First-principles data

CsRbSrS2O8 (R3m, No. 160) | DFT-PBEsol | mean electron effective mass 0.47 electron masses
Zr3AuZn2 (P4mm) | DFT (r2SCAN) | formation energy -0.32 eV per atom